Within Boltzmann equation in r2SCAN+rVV10, Be1 Te4 Zn3 (I-42m, #121) (temperature: 300) is found to have an average κ_lat (r2SCAN+vdW, 300 K) of 15.8 W/(m·K), a smallest eigenvalue of the κ_L tensor at 300 K (r2SCAN-BTE) of 15.17 W/(m·K), a κ_L anisotropy (max/min) at 300 K from the r²SCAN phonon BTE of 1.07, a mean phonon Γ/ω at 300 K (r2SCAN BTE) of 0.69 % and a wave-like tunneling fraction of the lattice thermal conductivity at 300 K from the Boltzmann transport equation with r2SCAN of 0.56 %. Within rev-vdW-DF2, GeSbS (C2/m) is found to have a mass per unit volume of 4.62 g/cm^3 and an energy relative to competing phases of 113 meV/atom. As4 Se3 Te3 (R3m, #160) was studied in AMSET without the carriers' screening of phonons (r2SCAN's bands fitted to HSE06's, with spin-orbit coupling), where its AMSET hole drift mobility at T = 600 K equals 15 cm²/Vs, its Seebeck coefficient calculated with AMSET at 600 K and a hole concentration of 10¹⁹ cm⁻³ equals 438 μV/K, its hole mobility μ_h at 600 K along the second-highest-mobility axis (AMSET) equals 19 cm²/Vs, its intrinsic hole–polar-phonon scattering rate at 600 K equals 134.8 per ps, its POP share of the total hole scattering rate at 600 K (pure crystal) equals 84 % and its thermoelectric power factor (PF) anisotropy ratio, best/worst axis, with hole doping optimized for the best axis (AMSET, T = 600 K) equals 3.4. C5 N4 (I-4, #82) (temperature: 300) was studied in DFT (r2SCAN), where its r2SCAN BTE lattice thermal conductivity along c at 300 K equals 467.70 W/(m·K). Within Meep, on r2SCAN, Co7 Mg3 Mn2 (R-3m, #166) is found to have an extinction ratio of the wire grid at 365 nm of 22.8 dB and a wire-grid polarizer transmittance at 365 nm of 66 %. Within hybrid DFT (HSE06), Dy2GeCl2 (R-3m) (remark: with a gap too narrow to bar tunnelling) is found to have an n-MOSFET drain-induced barrier lowering of 109 mV/V and an inverse subthreshold slope of the n-channel FET of 78 mV per decade. spinel manganese chromite was studied in r2SCAN+U+rVV10, where its highest Γ-point phonon frequency without LO–TO splitting equals 689 cm^-1, its strength of the most intense infrared absorption line normalised to the summed strength of all lines equals 62 %, its band strength A of the most intense infrared absorption equals 2938 km/mol per formula unit, its ΣI_IR/V (all modes) equals 63.01 km/mol per Å³ and its wavenumber of the most intense infrared absorption band equals 464 cm^-1. Within DFT (r2SCAN), B3 Fe1 Mo4 (I4/mcm, #140) is found to have a maximum local magnetic moment of 2.31 Bohr magnetons, a μ_0M of 0.00 T, an absolute spin polarisation at the Fermi level of 0.00 % and a min(E_non-FM) − E_FM of -29 meV per magnetic atom. CuInSnSe4 (I-4) was studied in DFT (r2SCAN), where its shear elastic modulus equals 18 GPa and its elastic modulus equals 46 GPa. Se1 Te1 Ti1 (C2/m, #12) was studied in r2SCAN+D4, where its enthalpy of formation equals -1.07 eV per atom. Within DFT (PBEsol), the (10-10) surface of Sm3TiSb5 (P63/mcm) is found to have a specific surface energy of 0.65 J/m2. Pd2 Sn2 Sr1 (P2_1/m, #11) was studied in DFT (r2SCAN), where its mass per unit volume equals 7.67 g/cm^3, its energy relative to competing phases equals -47 meV/atom, its cohesive energy E_c equals 4.05 eV per atom and its total density of states (TDOS) at E_F equals 0.48 per eV per atom. Within DFT (r2SCAN), Fe2 Ni3 (I4/mmm, #139) is found to have a maximum local magnetic moment of 2.96 Bohr magnetons, a μ_0M of 1.64 T, an absolute spin polarisation at the Fermi level of 55 % and a min(E_non-FM) − E_FM of 31 meV per magnetic atom. When Fe0.4Ni0.6 (alloy, Fm-3m) is measured, the saturation moment per atom is 1.45 μB. cadmium germanium nitride (CdGeN2) (Pna2_1, #33) was studied in phonons at Γ and the response to a field (r2SCAN+rVV10), where its ε_static as supplied to AMSET equals 11.2 and its effective polar-optical-phonon (POP) energy equals 70 meV. Within DFT (r2SCAN), Ag1 Fe1 O7 V2 (P-1, #2) is found to have a shear elastic modulus of 36 GPa and an elastic modulus of 96 GPa. InGaN2 (I-42d) was studied in DFT (r2SCAN), where its phononic thermal conductivity κ_ph parallel to the crystallographic a axis at 300 K from the BTE at the r2SCAN level equals 64.20 W/(m·K), its phonon thermal conductivity along b at 300 K from r²SCAN Boltzmann transport calculations equals 64.20 W/(m·K), its r2SCAN BTE lattice thermal conductivity along c at 300 K equals 60.64 W/(m·K), its Λ_50 at 300 K (phonon BTE, r2SCAN) equals 231.8 nm, its κ_L (avg., isotopically pure, 300 K, r2SCAN-BTE) equals 66.19 W/(m·K) and its four-phonon contribution to the total scattering rate of heat-carrying phonons at 300 K (BTE, r2SCAN) equals 4.0 %. Within DFT (r2SCAN), the Hf1 O6 Ti2 (11-2) surface (C2/m, #12) (remark: perhaps lowered by a distortion) is found to have a specific surface energy of 1.01 J/m2. The (001) surface of MgIrIn2 (Cmcm) was studied in DFT (r2SCAN), where its specific surface energy equals 1.05 J/m2. Sc3GaC (Pm-3m) was studied in DFT (r2SCAN), where its mass per unit volume equals 4.04 g/cm^3, its energy relative to competing phases equals -154 meV/atom, its cohesive energy E_c equals 5.29 eV per atom and its total density of states (TDOS) at E_F equals 0.07 per eV per atom. As3 Mo2 O12 Sb1 (Pm, #6) (temperature: 900, bands: hse06, carriers: electrons, doping: 19) was studied in strained cells' stresses (r2SCAN), where its input longitudinal modulus for the AMSET calculation equals 90 GPa. The (10-11) surface plane of tricalcium silicate (Ca3SiO5) (P6_3mc, #186) was studied in DFT (r2SCAN) (remark: may be polar), where its specific surface energy equals 1.22 J/m2. palladium monotelluride (PdTe) (P4_2/mmc, #131) was studied in Boltzmann equation in r2SCAN, where its wave-like tunneling fraction of the lattice thermal conductivity at 300 K from the Boltzmann transport equation with r2SCAN equals 0.86 % and its mean phonon Γ/ω at 300 K (r2SCAN BTE) equals 1.09 %. Within DFT (r2SCAN), Ga2 Mo1 Ti3 (P-3m1, #164) is found to have an atomic volume of 15.5 Å3/atom. The (010) surface of SrIrIn2 (Cmcm) was studied in DFT (r2SCAN), where its specific surface energy equals 0.73 J/m2.